Computed values

Formula & Space group & Theory & Remark & Bulk-to-shear modulus ratio & Speed of longitudinal sound waves [km/s] & Transverse sound velocity [km/s] & Debye-averaged speed of sound [km/s] & Characteristic Debye temperature Θ [K] & Minimum lattice thermal conductivity [W/(m·K)] \\
\hline
hexagonal Ca3BiN & #194 & r²SCAN+rVV10 & - & 1.83 & 3.95 & 2.22 & 2.47 & 253 & 0.55 \\
orthorhombic Sr2Ag3In2 & #63 & r²SCAN & metallic, and in good metals electrons carry most of the heat & 2.55 & 3.35 & 1.70 & 1.91 & 190 & 0.42 \\
monoclinic Ag2TeSeS2 & #9 & r²SCAN+rVV10 & - & 2.78 & 2.53 & 1.25 & 1.40 & 146 & 0.34 \\
tetragonal VWFe2 & #123 & r²SCAN & metallic, and in good metals electrons carry most of the heat & 2.02 & 5.22 & 2.85 & 3.18 & 401 & 1.1 \\
orthorhombic Mg2MnAl3 & #63 & r²SCAN & metallic, and in good metals electrons carry most of the heat & 1.24 & 7.02 & 4.37 & 4.82 & 556 & 1.3 \\
hexagonal SrScZn4 & #191 & r²SCAN & metallic, and in good metals electrons carry most of the heat & 1.60 & 4.51 & 2.63 & 2.92 & 316 & 0.72 \\
hexagonal LaTeF & #194 & r²SCAN & - & 1.82 & 4.41 & 2.48 & 2.76 & 284 & 0.62 \\
tetragonal La2Ir4SnSi3 & #115 & r²SCAN & metallic, and in good metals electrons carry most of the heat & 2.50 & 4.81 & 2.46 & 2.75 & 310 & 0.77 \\
monoclinic PtCuAl & #12 & r²SCAN & metallic, and in good metals electrons carry most of the heat & 3.52 & 4.64 & 2.11 & 2.38 & 297 & 0.87 \\
triclinic C9H11BrN2O3 & #2 & r²SCAN+rVV10 & - & 2.74 & 3.53 & 1.75 & 1.97 & 276 & 0.87 \\
orthorhombic ScZr2Cu3Al3 & #38 & r²SCAN & metallic, and in good metals electrons carry most of the heat & 1.76 & 6.22 & 3.54 & 3.93 & 460 & 1.1 \\
Mg5RhAu6 & Immm & r²SCAN & metallic, and in good metals electrons carry most of the heat & 4.25 & 3.50 & 1.48 & 1.67 & 194 & 0.54 \\
monoclinic Mg2TiTa2N6 & #12 & r²SCAN & - & 1.72 & 6.67 & 3.82 & 4.24 & 565 & 1.6 \\
monoclinic Fe2Pd8Sn & #12 & r²SCAN & metallic, and in good metals electrons carry most of the heat & 3.32 & 4.68 & 2.17 & 2.44 & 295 & 0.83 \\
orthorhombic Zr6ZnIn5 & #65 & r²SCAN & metallic, and in good metals electrons carry most of the heat & 2.03 & 4.67 & 2.55 & 2.84 & 305 & 0.71 \\
Nb4Ni2C & Fd-3m & r²SCAN & metallic, and in good metals electrons carry most of the heat & 2.26 & 6.45 & 3.40 & 3.80 & 468 & 1.3 \\
tetragonal spinel Mn3O4 & - & r²SCAN+U & - & 2.88 & 6.59 & 3.21 & 3.61 & 479 & 1.4 \\
triclinic C12H19Ga & #2 & r²SCAN+rVV10 & - & 1.73 & 3.63 & 2.07 & 2.31 & 334 & 1.0 \\
tetragonal La2Rh4CuSb3 & #115 & r²SCAN & metallic, and in good metals electrons carry most of the heat & 3.44 & 4.46 & 2.04 & 2.30 & 249 & 0.63 \\
tetragonal Cu12Al3Ge & #123 & r²SCAN & metallic, and in good metals electrons carry most of the heat & 2.83 & 5.31 & 2.61 & 2.93 & 379 & 1.1 \\
monoclinic Sr2AuZn & #11 & r²SCAN & metallic, and in good metals electrons carry most of the heat & 2.49 & 2.92 & 1.49 & 1.67 & 159 & 0.34 \\
monoclinic C16H19OP & #7 & r²SCAN+rVV10 & - & 1.80 & 4.12 & 2.32 & 2.59 & 369 & 1.1 \\
triclinic AgGaGeS4 & #1 & r²SCAN & - & 2.06 & 3.81 & 2.07 & 2.31 & 242 & 0.55 \\
triclinic Zn3V4(PO4)6 & #2 & r²SCAN+U & - & 2.15 & 7.52 & 4.03 & 4.50 & 602 & 1.8 \\